Calculated properties

formula & space group & case & lab value & functional & remark & electron effective mass m* [m_e] \\
\hline
C11H8BrN3O & P-1 & at 2 GPa & - & LDA & doubtful & 2.48 \\
Na2SiS3 & C2/m & - & - & SG4 & - & 0.72 \\
GaAlZnSe2Te2 & #5 & - & - & PBEsol & doubtful & 0.17 \\
TlH2N & #11 & +1.5% biaxial strain in the (001) plane & - & vdW-DF2 & doubtful: a label or description may not fit the structure that was computed & 0.36 \\
CdNa2STe & #156 & - & - & PBEsol & - & 0.13 \\
Zn2HgSnS4 & #121 & - & - & HLE17 & - & 1.26 \\
AlAgSiTe4 & #82 & +2.4% uniaxial strain along [001], other dimensions held & - & LDA & - & 0.54 \\
CaTiF6 & Fm-3m & +2% biaxial strain in the (001) plane & - & r2SCAN & doubtful & 5.48 \\
GaIn2Sc2N5 & #160 & at 20 GPa & - & PBEsol & - & 0.52 \\
C38H52N2O2 & P-1 & - & - & SCC-DFTB+LJ (tight binding) & doubtful & 8.09 \\
willemite-II Si3N4 & I-43d & +1.5% biaxial strain in the (001) plane & Si3N4 (amorphous): electron mass 0.5 m_e (film, approximate value) & r2SCAN & - & 0.57 \\
CAl4Cl6O & #160 & - & - & LDA & - & 0.86 \\